{"compound": "low-density amorphous InGaZnO4 (5.24 g/cm³)", "system": "In atom (bonded to 6 O; 3.96 Å from the defect) at interstitial H (charge -1; as a hydroxyl; nearest metals Zn at 2.5 Å, Ga at 2.5 Å, In at 2.6 Å, In at 2.7 Å and Zn at 3.0 Å)", "method": "DFT-r2SCAN", "remark": "not checked against measurements; a learned potential made the glass; metals trap two of the electrons, and in HSE06 such forms are almost never as stable as charge +1; includes a lasting rearrangement of the glass; without the cell's charged background, about 0.2 eV higher per unit of positive charge; with the core hole its sign may differ", "initial-state In 1s core-level binding energy shift relative to the In average in the defect-free film [eV]": -0.45, "In 1s binding energy shift without final-state effects, relative to the same atom in the absence of the defect [eV]": -0.23}
{"compound": "orthorhombic TiSi2", "space_group": "Cmcm", "system": "isolated [100] wire in vacuum, 0.55 nm in diameter,, 6 atoms/cell, cell formula Ti2Si4", "method": "DFT-r2SCAN", "remark": "this method missed its lab check on elements' work functions; magnetic here, unlike the bulk, perhaps spuriously", "workfunction ϕ [eV]": 3.77}
{"compound": "cubic LaOs4Sb12", "space_group": "Im-3", "system": "r2SCAN-relaxed structure", "method": "DFT-PBEsol", "average Fermi velocity [×10⁵ m/s]": 2.66}
{"compound": "a free-standing (111) film of 5 cation layers cut from polar orthorhombic (Pca21) Hf0.5Zr0.5O2", "system": "polar axis c, Hf and Zr in alternate planes, with 4 HF taken up on each face per 45 Å² cell", "method": "r2SCAN+rVV10", "remark": "not checked against measurements; some molecules are loosely bound and turn easily; sensitive to the arrangement of H; the k-mesh can miss a band edge", "electron affinity χ of the positively poled surface, referenced to the bulk conduction band minimum [eV]": 1.11, "EA (bulk band edge, negative polar face) [eV]": 4.35}
{"compound": "second transition state in the aqueous cleavage of the Si-O bond of Si(OH)3-OAl(OH)3⁻ (a cluster model of a silicate of Al) by water (helped by H3PO4)", "system": "3 further explicit waters, etchant at 1 mol/L, associative path; at this point: H transfer", "method": "B3LYP-D4/C-PCM", "Si–O(leaving group) distance [angstrom]": 1.899, "unsigned wavenumber of the imaginary mode [1/cm]": 617}
{"compound": "the aqueous cleavage of the Si-N bond of Si(OPO(OH)2)(OH)2-NHSiH3 (a cluster model of nitride in phosphoric acid) by water (helped by H3PO4)", "system": "3 further explicit waters, etchant at 1 mol/L, associative path", "method": "LC-ωPBE-D3(BJ)/SMD//B3LYP-D4", "remark": "this method missed its lab check; the change with temperature is unreliable; ωB97M-V's Si-N barriers are far below those from measured etch rates", "log10 of the per-bond transition state theory rate in s⁻¹ at 80 °C in 1 M etchant": 9.0, "log10 of the per-bond transition state theory rate in s⁻¹ at 160 °C in 1 M etchant": 7.5}
{"compound": "HfO2 (amorphous, 6.7 surface OH per nm²)", "system": "C atom (bonded to 3 H and C) of intact adsorbed butanal, adsorbate coverage of 0.84 per nm²", "method": "r2SCAN+rVV10", "remark": "one small patch, and a learned potential made the glass; a bond of the surface opens", "minimum C–H bond length [angstrom]": 1.09, "d_max(C–H) [angstrom]": 1.10, "bond length d(C-C) [angstrom]": 1.52, "z − z(top heavy atom of the adsorbate-free surface) [angstrom]": 1.7}
{"compound": "aqueous-phase conversion of [AlF5(H2O)]²⁻ to [AlF6]³⁻ by uptake of F⁻ and loss of H2O", "method": "LC-ωPBE-D3(BJ)/SMD//B3LYP-D4 with no outer waters", "remark": "the same calculation in ωB97M-V/SMD missed its lab check; the method's mean absolute error on like measurements is 8.8 log units", "log10 of the stability constant at 25 °C": 4.9}
{"compound": "ligand-exchange equilibrium [WO2F(OH)2(H2O)]⁻ + HF ⇌ [WO2F2(OH)(H2O)]⁻ + H2O in water", "method": "r2SCAN-D4/SMD//B3LYP-D4 with no outer waters", "remark": "not checked against measurements, and ωB97M-V/SMD's mean absolute error on binding constants is 8.1 log units", "log_10 K (25 °C)": 8.6}
{"compound": "aqueous conversion of [Sn(CH3N5)(OH)(H2O)2]⁺ (distorted seesaw, singlet, ligand bound by 1 ring N, protonated at ring N) to [Sn(CH2N5)(H2O)4]⁺ (square pyramidal, singlet, ligand bound by 1 ring N)", "system": "balanced by liquid water; ligand, in any protonation state: 5-aminotetrazolate", "method": "r2SCAN-D4/SMD//B3LYP-D4 with no outer waters", "remark": "not checked against measurements", "standard free energy change ΔG° at 25 °C [kJ/mol]": 33.2}
{"compound": "Cr adatom on free-standing 1H-MoS2 monolayer with a θ = 21.8° 5-7 tilt GB featuring Mo-Mo bonds", "method": "r2SCAN+rVV10", "remark": "this method missed its lab check", "E_sheet + E_free atom − E_sheet+atom at the most stable site [eV]": 3.37, "ΔETS for atom permeation, referenced to the gas-phase atom [eV]": -2.44, "relative energy of the deepest site (zero: Cr atom in its bulk) [eV]": 0.38, "relative energy of the pass-through transition state (zero: Cr atom in its bulk) [eV]": 1.31, "energy relative to an adatom on the pristine sheet at its deepest site [eV]": -2.00, "energy change from an adatom on the pristine sheet to the transition state for crossing the sheet [eV]": -1.07}
{"compound": "first transition state in the aqueous oxidation of the Si-Si bond of Si(OH)-Si across the dimer of a nine-atom cage cut from Si(100) and capped with H (a cluster model of silicon) by H2O2", "system": "3 further explicit waters, etchant at 1 mol/L, multistep oxidation; at this point: Si-O forms and H transfer", "method": "ωB97M-V/SMD//B3LYP-D4", "Wiberg bond index of the Si–Si bond to the leaving group": 0.90, "IAO atomic charge at the Si centre [e]": 0.68, "leaving Si atom charge (IAO) [e]": -0.01, "Wiberg bond index of the forming Si–O bond": 0.32}
{"compound": "beta-Si3N4", "system": "Se substitutional on N, N site type: 3 × Si at mean 1.74 Å, spin polarization 0 μB at q = -1 and 1 μB at q = -2, metastable minimum used for q = -1", "method": "DD-r2SCAN", "remark": "it has rearranged away from the named sites; one charge is never the lowest (negative U); such barriers missed their lab check, and real ones can be far lower", "activation barrier for capture of an electron at charge -1, Marcus model [eV]": 0.16}
{"compound": "orthorhombic TiSi", "space_group": "Pnma", "system": "Ti vacancy", "method": "DFT-r2SCAN", "remark": "not checked against measurements", "migration volume along a [Å^3]": 8.6, "attempt frequency for hops along the a axis (Vineyard theory) [THz]": 18, "modulus of the transition state's imaginary vibrational frequency for the jump along the a axis [THz]": 4.2}
{"compound": "first intermediate in the aqueous cleavage of the Ge-Ge bond of Ge(GeH3)(OH)2-GeH3 (a cluster model of germanium) by H3PO4", "system": "3 further explicit waters, etchant at 1 mol/L, associative path; at this point: adduct", "method": "B3LYP-D4/C-PCM", "Ge–Ge distance to the leaving group [angstrom]": 2.492}
{"compound": "the gas-phase reaction Rh(acac)(C2H4)2 + NH3 → Rh(NH2)(C2H4)2 + Hacac", "system": "acac: acetylacetonato", "method": "PBE0-D3(BJ)", "remark": "not checked against measurements", "ΔH(298 K) of reaction [kJ/mol]": 158.1, "reaction entropy at a temperature of 298 K and a pressure of 1 bar [J/(mol K)]": 62}
{"compound": "peroxo species hosting self-trapped holes (charge state +2) in amorphous In-Ga-Zn-O (cation composition 3:2:1)", "system": "on atoms within a few Å of an O site at the top of the valence band, originally bonded to Ga at 1.96 Å, Zn at 1.97 Å, Zn at 2.04 Å, In at 2.32 Å", "method": "DFT-HSE06", "remark": "a learned potential made the glass; not checked against measurements, and a related check on crystals missed; a single hole may be bound too weakly; one site in one model", "effective U parameter (correlation energy) [eV]": -0.50}
{"compound": "N vacancy near the pseudomorphic Al0.25Ga0.75N/GaN(0001) interface", "system": "Al0.25Ga0.75N side of interface 1, which is the Ga-polar (0001) face of GaN, 3.5 Å in, 1 Al + 3 Ga nearest neighbours", "method": "TASK", "remark": "one site in one model; a metastable level in HSE06; the same calculation in HSE06 missed its lab check", "thermodynamic charge-state transition energy (+3/+2) from the valence band top of GaN [eV]": 0.32}
{"compound": "N on O's site in amorphous In-Zn oxide (In:Zn = 1:2)", "system": "mean over sites", "method": "HISS", "remark": "a learned potential made the glass; not checked against measurements, and a related check on crystals missed; a single hole may be bound too weakly", "(+1/0) donor level below the conduction band [eV]": 0.88, "(0/-1) acceptor level below the conduction band [eV]": 0.92, "(+1/0) donor level above the valence band [eV]": 2.09, "(0/-1) acceptor level above the valence band [eV]": 2.03}
{"compound": "isolated neutral Se–Se diatomic system", "system": "lowest electronic state identified", "method": "scalar-relativistic r2SCAN", "E_HOMO at R = 1.2 Å [eV]": -3.57, "E_HOMO at R = 1.3 Å [eV]": -3.77, "E_HOMO at R = 1.4 Å [eV]": -4.01, "E_HOMO at R = 1.5 Å [eV]": -4.27, "E_HOMO at R = 1.6 Å [eV]": -4.54, "E_HOMO at R = 1.8 Å [eV]": -5.09}
{"compound": "interstitial C inside the layer in free-standing monolayer 1T-PtSe2", "method": "rev-vdW-DF2", "remark": "the same atoms are lower as another defect; such values missed their lab check", "(+1/0) donor level above the valence band [eV]": 0.21, "(+1/0) donor level below the conduction band [eV]": 1.09, "CTL (+1/0) w.r.t. vacuum [eV]": -5.65, "(0/-1) acceptor level above the valence band [eV]": 1.25, "(0/-1) acceptor level below the conduction band [eV]": 0.05, "CTL (0/-1) w.r.t. vacuum [eV]": -4.61}
{"compound": "an isolated pair of neutral Cl and Cr atoms", "system": "lowest electronic state found, classical scattering by the repulsive part of the potential, by centre-of-mass energy", "method": "scalar-relativistic LDA", "remark": "not checked against measurements", "diffusion cross-section Q⁽¹⁾ at E = 100 eV [Å²]": 3.08, "diffusion cross-section Q⁽¹⁾ at E = 300 eV [Å²]": 1.84, "diffusion cross-section Q⁽¹⁾ at E = 1000 eV [Å²]": 0.915, "diffusion cross-section Q⁽¹⁾ at E = 3000 eV [Å²]": 0.420}
{"compound": "gas-phase reaction W(C6H6)2 → W(cyclo[CCHCHCHCHCH])(C6H6) + H", "method": "ωB97M-V//PBE0-D3(BJ)", "remark": "not checked against measurements", "enthalpy change for the reaction at 298 K [kJ/mol]": 400.3}
{"compound": "the gas-phase ligand exchange Ru(CH3)Cp(CO)2 + AlH3 → RuH(CH3)(CO)2 + AlH2Cp", "method": "r2SCAN-D4//ωB97X-D3(BJ)", "remark": "not checked against measurements", "singlet TS enthalpy at 298 K with respect to the isolated reactants (step 2 of 2) [kJ/mol]": -22.9}
{"compound": "the reaction HCO* → CO* + H* on Si-terminated hexagonal MoSi2(10-11)", "method": "r2SCAN+rVV10//rev-vdW-DF2", "remark": "the same calculation in rev-vdW-DF2 missed its lab check; the saddle has no imaginary mode on a rigid slab; a much lower path may exist; the saddle is mainly another motion than the bond's breaking", "ETS − EIS, with the adsorbed reactant as initial state [eV]": 1.33}
{"compound": "P substituting for W at the (211) twin boundary in C11b WSi2", "system": "X_W substitutional at the GB, distance to GB plane 0.8 Å, one X atom per 0.85 nm²", "method": "DFT-r2SCAN", "remark": "not checked against measurements; the solute relaxes over 1 Å off that site", "energy change on moving the solute from a substitutional site in bulk WSi2 to the segregation site [eV]": -2.57}
{"compound": "hydrogen interstitial (H_i) in a-In-Ga-Zn-O with In:Ga:Zn = 5:1:3", "method": "DD-PBE0", "remark": "a learned potential made the glass; not checked against measurements", "(+1/-1) transition level standard deviation over samples (most stable site per charge, only hydride configurations in the -1 state) [eV]": 0.17}
{"compound": "orthorhombic WCoP", "space_group": "Pnma", "system": "DFT-r2SCAN optimised structure, b0 < a0 < c0", "method": "r2SCAN + spin-orbit coupling", "average Fermi velocity [×10⁵ m/s]": 2.74}
{"compound": "the aqueous equilibrium [Co(OH)2(H2O)4] ⇌ [Co(OH)3(H2O)]⁻ + 2 H2O + H⁺", "method": "ωB97M-V/C-PCM//B3LYP-D4 with no outer waters and a literature proton hydration energy", "remark": "the same calculation in ωB97M-V/SMD missed its lab check", "−log₁₀ Ka (T = 25 °C)": 9.6}
{"compound": "Mo(110), with half a layer of O in threefold hollows (2×1)", "system": "surface Mo atom (bonded to 2 O and 10 Mo, and to C of the adsorbate; 1.1 Å below the adsorbate-free surface's top heavy atom) beside reacted GaMe3 (split into C2H6Ga (on O) and CH3 (on Mo)), coverage 0.89 per nm²", "method": "RPBE ΔSCF on r2SCAN+rVV10 geometries", "remark": "its lab check passed, but had no case like this; other products may be lower", "EB(Mo 3d5/2) (EF = 0, calibrated to one experimental line) [eV]": 228.31, "binding energy offset of the molybdenum 3d5/2 photoemission peak from the substrate's own peak [eV]": 0.42}
{"compound": "beta-Ga2O3", "space_group": "C2/m", "system": "O vacancy, O site type: 3 × Ga at mean 1.91 Å, spin polarization 0 μB at q = +2 and 1 μB at q = +1, metastable minimum used for q = +2", "method": "DD-r2SCAN", "remark": "one charge is never the lowest (negative U); such values missed their lab check", "relaxation energy in charge state +2, from the equilibrium geometry of charge state +1 [eV]": 1.92}
{"compound": "the gas-phase dissociative ionization e⁻ + Ni(CO)2(N2) → Ni(CO)2 + N2⁺ + 2 e⁻", "method": "ωB97M-V//ωB97X-D3(BJ)", "remark": "not checked against measurements", "0 K thermochemical threshold energy [eV]": 16.46}